{"compound": "reaction Mo((CH3)3CN)2Cl2* + Zn(C2H5)* → Mo((CH3)3CN)2Cl* + Zn(C2H5)Cl* on Mo(110)", "method": "rev-vdW-DF2", "remark": "this method missed its lab check; the barrier may be far too high, as the path may not begin at the reactant's lowest pose; only an estimate, as no saddle converged; a reactant or product has no intact minimum", "barrier height from the separately adsorbed reactants [eV]": 0.68}
{"compound": "cyclo[C(CHCH2)CCHCHCH](ads) + O(ads) → cyclo[C(CHCH2)CCCHCH](ads) + OH(ads) on Ru(10-15)", "method": "RPBE//rev-vdW-DF2", "remark": "the barrier may be too low, as DFT didn't follow the whole path", "barrier height from the separately adsorbed reactants [eV]": 1.86}